Compound, Space group, System, Functional, Remark, Result
ZnPt2In, "Pmm2, #25", lattice parameters set to MgPt2In values, SCAN, -, calculated band gap 0.00 eV
BaCuIn, "P-6m2, #187", -, PBEsol, -, D(E) averaged from about 0.2 eV below to about 0.2 eV above E_F 0.696 states/eV per atom; mean carrier speed at the Fermi energy 5.070 10⁵ m/s; G_VRH 11.33 GPa; isotropic Young's modulus in the Voigt–Reuss–Hill (VRH) scheme 30.89 GPa; elastic tensor component C11 60.80 GPa; elastic tensor component C12 43.46 GPa
GaAl2P3, "Immm, #71", -, r²SCAN, -, softest optical mode frequency at q = 0 (negative if unstable) 92.94 cm^-1
Ti2CrN, "R-3m, #166", -, HSE06, doubtful, cell volume per atom 13.6 Å^3/atom
Cd2Mg5S7, "R3m, #160", -, r²SCAN, -, calculated band gap 2.74 eV
NaBaCaAgBr6, "R3, #146", -, PET-OMat-S (machine-learned potential), -, cell volume per atom 34.1 Å^3/atom
RbNa2AgS2, "Pnnm, #58", -, PBE0+SOC, -, cell volume per atom 29.2 Å^3/atom
RbBrF2, "R-3m, #166", -, PET-MAD-S 1.6 (machine-learned potential), -, E_form -1.95 eV atom⁻¹
ordered In0.4Ga0.6As0.2P0.8, "Imm2, #44", -, PBEsol, -, cell volume per atom 22.6 Å^3/atom
Mo2PtAg, "Pmm2, #25", -, PBEsol, -, D(E) averaged from about 0.2 eV below to about 0.2 eV above E_F 0.584 states/eV per atom; mean carrier speed at the Fermi energy 3.805 10⁵ m/s; G_VRH 100.3 GPa; isotropic Young's modulus in the Voigt–Reuss–Hill (VRH) scheme 265.5 GPa; Drude plasma energy ħω_p averaged over directions 4.460 eV; orientation-averaged ρλ product 12.38 10⁻¹⁶ Ω m²
inverse Heusler Mn2RuSn, F-43m, -, PBEsol, -, cell volume per atom 14.5 Å^3/atom
Ba3Mg2Zn, "P4/mmm, #123", -, HSE06, -, D(E) averaged from about 0.2 eV below to about 0.2 eV above E_F 0.703 states/eV per atom; G_VRH 10.75 GPa; isotropic Young's modulus in the Voigt–Reuss–Hill (VRH) scheme 26.71 GPa; elastic tensor component C11 24.69 GPa; elastic tensor component C12 12.10 GPa; elastic tensor component C13 14.31 GPa